First-principles data

At the r²SCAN level, B at the Rh/β-Si3N4 coincidence phase boundary, (111) plane of Rh against (0001) plane of β-Si3N4 (energetically preferred interstitial site, solute coverage of one atom per 1.56 nm², surface unit cells matched 25:3, relative rotation 30°, 2% and 2% strain on Si3N4) (remark: not checked against measurements; an idealized interface, with no sites tried inside the Si3N4) shows a segregation energy relative to an interstitial site in bulk Rh (negative = favorable segregation) of -0.88 eV.

According to r²SCAN, O at the Rh(111)/TaN(0001) coincidence interface with N-terminated WC-type TaN (solute in place of Rh, 1.9 Å away from the interface plane, areal density one solute per 1.00 nm², 16:13 cell matching, rotation angle 13.9°, TaN in-plane strains of 1.5% and 1.5%) (remark: not checked against measurements; an idealized interface, with no sites tried inside the TaN; the solute relaxes over 1 Å off that site) has a segregation energy relative to an interstitial site in bulk Rh (negative = favorable segregation) of -0.93 eV.

According to PBEsol, C at the Σ5 (210)[001] symmetric tilt grain boundary in fcc Rh (one solute atom per 0.81 nm²) (remark: the same calculation in r2SCAN missed its lab check) has a minimum segregation energy over all sites, relative to an interstitial site in bulk Rh (negative if bound) of -1.09 eV.

According to RPBE, H segregated to the coincidence interface between Rh(111) and TiN(001) (interfacial solute density of one atom per 1.00 nm², 16:11 surface cells in coincidence at 4.3°, TiN side strained by 2.4% and -0.8%) (remark: not checked against measurements; an idealized interface, with no sites tried inside the TiN) has a minimum segregation energy over all sites, relative to an interstitial site in bulk Rh (negative if bound) of -0.23 eV.

At the r²SCAN level, the Rh(111)/bcc Ta(110) CSL heterointerface containing C (one solute per 0.75 nm² of interface, lattice-matched at 6:5 surface cells with a 19.5° twist, mismatch strain of -0.4% and -2.4% taken up by Ta) (remark: not checked against measurements; an idealized interface, with no sites tried inside the Ta) shows a minimum segregation energy over all sites, relative to an interstitial site in bulk Rh (negative if bound) of -0.96 eV.